Computed values

With SevenNet-l3i5+D3(BJ) (machine-learned potential), we obtain for Zn3S2Se (R3m, no. 160) (+1.5% (0001) biaxial strain) a volume of 21.0 Å³ per atom.
With HSE12s, we obtain for nickel germanate (Fd-3m, no. 227) (under an applied pressure of 4 GPa) a volume of 9.7 Å³ per atom.